formula & symmetry & method & electron band mass [m₀] \\
\hline
LiAgSe & P6$_3$/mmc & DFT-r2SCAN & 0.06 \\